compound & system & functional & near-Fermi-level density of states (DOS, window half-width ≈ 0.2 eV) [states/eV per atom] \\
\hline
TiDyGe & (001)-oriented slab, ≈8 Å thick, Dy → Lu substitution at the outermost Dy sites & HLE17 & 0.561 \\